compound  symmetry  functional  remark  formation enthalpy [eV/atom]
Sc₄FeAl₃  P4/mmm, No. 123  SevenNet-0 (machine-learned potential)  -  -0.4
La₂YRhPd₂Sn₃  Amm2, No. 38  DFT (PBEsol)  -  -1.0
Sr₂Au₂Sb  Immm, No. 71  PET-MAD-S 1.6 (machine-learned potential)  -  -0.9
CaAuAl  P6̄2m, No. 189  r2SCAN meta-GGA  -  -0.7
Ag3Cu  P4/nmm  vdW-DF-C09  doubtful: it includes the strain energy of another functional's geometry  0.0
MnV5B8  C2  r2SCAN meta-GGA  -  -0.8
Cs₃Na₅Te₈  Cm, No. 8  PET-OMat-S+D3(BJ) (machine-learned potential)  -  -0.7
V₄MoSn  Amm2, No. 38  AM05  doubtful: it includes the strain energy of another functional's geometry  0.0